Simulation summary

Calculations on Ca2Na2SeTeF2 in No. 99 with GGA-PBEsol yield a theoretical energy band gap of 1.56 eV.